First-principles data

alpha-PbO2-type MgF₂ / r²SCAN / shear elastic modulus 53 GPa / Young's modulus E 136 GPa [measured: MgF2 (P42/mnm): Young's modulus 114.37 GPa (polycrystal, hot-pressed); MgF2 (rutile, P42/mnm): shear modulus 54.31 GPa (single crystal, 298 K, Hill average from single-crystal constants, ultrasonic pulse)]
K₃SiTe₃ in C2/m / r²SCAN / crystal density 3.32 g/cc / formation energy with respect to competing phases -84 meV atom⁻¹ / atomization energy per atom 2.99 eV atom⁻¹ [measured: density 3.37 g/cm³ (monoclinic, calculated from X-ray cell)]
Cd₄ZnS₅ in I4̄ / G₀W₀@HSE06 / lowest direct QP gap from one-shot GW starting from HSE06 2.79 eV / difference between the lowest direct and fundamental band gaps (E_dir − E_g) from G₀W₀ on top of HSE06 0.00 eV
CuZn₂GaTe₄ in I4̄2m / r2SCAN+rVV10 / shear elastic modulus 27 GPa / Young's modulus E 69 GPa
chalcopyrite CuGaSe₂ / r2SCAN+rVV10 / net magnetization 0.0 μ_B/atom
YNi₄Ga₆ in P6̄m2, (101̄0)-oriented surface, no spin / r²SCAN / specific surface energy 1.4 J/m2
C₆H₄BO₂Br in C2/c / r2SCAN+rVV10 / heat of formation -0.4 eV atom⁻¹
Y2Co2Al in Immm, (001) surface / r²SCAN / work function φ 2.2 eV
Cs6OCl4 in R-3c / HSE / calculated energy gap 3.2 eV
Mg₁₆ZnAl₁₂ in I4̄3m, no spin / r²SCAN / heat of formation 0.0 eV atom⁻¹
Mg₄VO₅ in R3̄m / r2SCAN+U / crystal density 4.01 g/cc / formation energy with respect to competing phases 0 meV atom⁻¹
Ba₄Hf₃O₁₀ in I4/mmm / HSE / calculated smallest valence-to-conduction band separation at the same k-point 5.31 eV
Ca₂NiAlO₅ in Ima2 / r²SCAN / K_0 147 GPa
1T-ZrSe2 in P-3m1 / vdW-DF3-opt2 / net magnetization 0.0 μ_B/atom
NaCo₂S₄ in Pm / r²SCAN / net magnetization 0.0 μ_B/atom
Mg₂GaSbN₄ in Pc / a learned potential, at 300 K with vibrations, on a structure that the potential relaxed and DFT didn't / volume at 300 K from a machine-learned potential including vibrational effects 12.90 Å3/atom